Simulation summary

[r²SCAN+rVV10 with HSE06 band edges] AlAs (110) on a ZnGeAs₂ (110) substrate (remark: not checked against measurements): valence offset (film less substrate) = -0.68 eV, conduction offset (film less substrate) = 0.28 eV